Compound & Symmetry & System & Method & Remark & Density of states within about 0.4 eV of the Fermi level [states/eV per atom] \\
\hline
Al$_{4}$CuRu$_{3}$ & No. 123 & - & r2SCAN+D3(BJ)-ATM & - & 0.374 \\
Sn4S7Te & Pm & In substituting for Sn (site 2 of 4), 25% In & HSE06+D3(BJ) & doubtful: the average over energy may be far from the value at the Fermi level itself, and can even change the other way & 0.188 \\
GeHf$_{2}$ & No. 140 & W$_{Ge}$ defect, sublattice concentration 1/8 & rev-vdW-DF2 & - & 0.679 \\
La$_{3}$Pd (110) & No. 63 & film thickness 7.3 Å & DFT-PBEsol & - & 1.482 \\